Computed values

Neutral antisite S on the W sublattice (site 2 of 2) in Nb₂S₇TeW₂ (P3m1, No. 156) (36-atom cell, from the pure elements) was studied in rVV10 (remark: doubtful: the cells may differ in a second way, such as a distortion that only some of them made, so their differences needn't come from the stated change), where its formation energy equals 4.34 eV. Within DFT-PBEsol, a neutral Sc vacancy (12-fold site) in CoSbSc₄ (C2/c, No. 15) (24-atom cell, from the pure elements) is found to have a formation energy of 1.97 eV. Within DFT-HSE06, a neutral Y vacancy (site 1 of 2) in As₅SY₆ (C2/m, No. 12) (36-atom cell, from the pure elements) (remark: doubtful: it includes the strain energy of another functional's geometry) is found to have a formation energy of 4.98 eV. Neutral antisite Sn on the Te sublattice in SnTe₂ (P3̄m1, No. 164) (27-atom cell, Te-rich) was studied in DFT (LDA), where its formation energy equals 0.86 eV. Within DFT-HSE06, a neutral Al vacancy (next to 4 Al, 2 Cu, 6 Ni and 2 Ti) in Al₂CuNi₂Ti (Amm2, No. 38) (24-atom cell, from the pure elements) (remark: doubtful: it includes the strain energy of another functional's geometry) is found to have a formation energy of 1.85 eV. A neutral Ca interstitial in Ca₄GeN₈Sn₃ (R3̄m, No. 166) (32-atom cell, from the pure elements) was studied in DFT-HSE06 (remark: doubtful: it includes the strain energy of another functional's geometry), where its formation energy equals 5.77 eV. Neutral antisite Ba on the In sublattice (site 2 of 3) in AgBa₂In₄Zn₃ (P4̄m2, No. 115) (30-atom cell, from the pure elements) was studied in PET-MAD-S 1.6 (machine-learned potential), where its formation energy equals 0.94 eV. Within optPBE-vdW, a neutral Ni vacancy (6-fold site) in Ga₂La₂Ni₃ (P2₁/m, No. 11) (28-atom cell, from the pure elements) (remark: doubtful: it includes the strain energy of another functional's geometry) is found to have a formation energy of 1.11 eV. A neutral Ge vacancy (site 4 of 8) in Ge₈SSe₆Te (P1, No. 1) (32-atom cell, from the pure elements) was studied in DFT (LDA) (remark: doubtful: it includes the strain energy of another functional's geometry), where its formation energy equals 0.77 eV. Within MS-B86bl, a neutral Ti vacancy in Ge₂Nb₃SiTi₃ (P31m, No. 157) (27-atom cell, from the pure elements) (remark: doubtful: it includes the strain energy of another functional's geometry) is found to have a formation energy of 1.74 eV. Within DFT (LDA), a neutral S vacancy in SSeTe₂Zn₄ (Pmm2, No. 25) (32-atom cell, from the pure elements) (remark: doubtful: it includes the strain energy of another functional's geometry) is found to have a formation energy of 4.23 eV. A neutral Ti-on-Nb antisite in Zr2Ti3NbN6 (P3m1) (48-atom cell, from the pure elements) was studied in MACE-MPA-0 (machine-learned potential), where its formation energy equals -1.41 eV. A neutral O vacancy (next to 1 In and 2 Ta) in InTaO4 (Cmmm) (24-atom cell, from the pure elements) was studied in DFT-r2SCAN (remark: doubtful: it includes the strain energy of another functional's geometry), where its formation energy equals 4.98 eV. A neutral Al vacancy (site 1 of 5) in Al₇CuY₂ (P4mm, No. 99) (30-atom cell, from the pure elements) was studied in optPBE-vdW (remark: doubtful: it includes the strain energy of another functional's geometry), where its formation energy equals 0.45 eV. Within DFT-r2SCAN, a neutral Zn vacancy (next to 3 S and 1 Se) in Mg₂S₄SeZn₃ (Cm, No. 8) (30-atom cell, from the pure elements) is found to have a formation energy of 4.49 eV. Neutral antisite Pt on the Mn sublattice in BaMnO₆Pt (P312, No. 149) (54-atom cell, from the pure elements) was studied in r2SCAN+rVV10, where its formation energy equals 4.37 eV. A neutral N interstitial defect in Nb₃Rh₇ (P1̄, No. 2) (30-atom cell, Nb-rich) was studied in DFT-PBEsol, where its formation energy equals -0.35 eV. Within DFT-HSE06, neutral antisite Al on the Mg sublattice (next to 12 Mg) in AlCuMg₁₄ (P6̄m2, No. 187) (48-atom cell, from the pure elements) (remark: doubtful: it includes the strain energy of another functional's geometry) is found to have a formation energy of -0.08 eV. Within DFT-HSE06, a neutral Sr vacancy in AuSbSr₂ (Fm3̄m, No. 225) (32-atom cell, from the pure elements) (remark: doubtful: it includes the strain energy of another functional's geometry) is found to have a formation energy of 2.98 eV. Within DFT-r2SCAN, neutral antisite Mg on the Hg sublattice (next to 3 S and 1 Se) in Hg₃MgS₃Se (R3m, No. 160) (32-atom cell, from the pure elements) is found to have a formation energy of -2.70 eV. A neutral Cd vacancy (next to 4 Se) in Cd₂SSe₄Zn₃ (R3m, No. 160) (30-atom cell, from the pure elements) was studied in BEEF-vdW (remark: doubtful: it includes the strain energy of another functional's geometry), where its formation energy equals 2.37 eV. A neutral Li vacancy (4-fold site) in Br₅Li₃Tl₂ (C2/m, No. 12) (30-atom cell, from the pure elements) was studied in DFT-PBEsol, where its formation energy equals 3.57 eV. Within DFT (LDA), a neutral C-on-Si antisite (site 3 of 3) in ZrSi2C3 (Pmm2) (24-atom cell, from the pure elements) (remark: doubtful: it includes the strain energy of another functional's geometry) is found to have a formation energy of 5.15 eV. Within r2SCAN-L, neutral antisite S on the Pt sublattice (next to 6 S) in HfPt₂S₃Se₃ (P3m1, No. 156) (36-atom cell, from the pure elements) (remark: doubtful: it includes the strain energy of another functional's geometry) is found to have a formation energy of 2.90 eV.